Simulation summary

Crystal  Space group  Functional  Result
Sr-Mg-In compound Sr<sub>5</sub>Mg<sub>4</sub>In<sub>4</sub>  I4/m  DFT-r2SCAN  bare plasma frequency ω<sub>pl</sub> 2.74 eV; RMS Fermi velocity 3.73 ×10⁵ m/s; λ × ρ<sub>0</sub> 26.6 ×10⁻¹⁶ Ω m²; lowest Drude plasma frequency 2.13 eV; max. plasma freq. 3.67 eV; ρλ along the most favorable axis 15.7 ×10⁻¹⁶ Ω m²
3R-TaSe2  R3m  r2SCAN+rVV10 shifted to the HSE06 gap  theoretical optical absorption onset relative to E<sub>g</sub> 0.12 eV; photon energy hν at the 10 per micron onset of direct absorption 0.67 eV; direct optical absorption coefficient α at λ = 589 nm 10 per μm; ideal PCE at 0.5 μm absorber thickness (direct transitions only) 11.6 %
Y-Pt-In compound Y<sub>3</sub>PtIn<sub>5</sub>  P-62m  DFT-r2SCAN  R at λ = 450 nm 53 %; R at λ = 550 nm 49 %; R at λ = 633 nm 57 %; R at λ = 650 nm 57 %
Nb-Rh-Pt compound Nb<sub>3</sub>Rh<sub>2</sub>Pt<sub>3</sub>  Pmmm  DFT-r2SCAN  absorption cross section per particle volume (C<sub>abs</sub>/V) for a small sphere immersed in water, 400 to 700 nm 8.6 μm²/μm³; absorption cross section per particle volume (C<sub>abs</sub>/V) for a small sphere immersed in water, 700 to 1350 nm 2.8 μm²/μm³